GeTiO3 (space group R-3) was studied in PBEsol, where its static dielectric constant equals 27.9.

AlGaCdSe4 (space group #82) was studied in PBEsol, where its static dielectric constant equals 10.0.

wurtzite AlN ([11-20] axis strained uniaxially by -1.6%) was studied in PBEsol, where its static dielectric constant equals 8.5. Experimentally, unstrained AlN (2H, P63mc) has a static permittivity of 8.5.

HfGeO4 (space group Cmmm) was studied in PBE, where its static dielectric constant equals 22.0.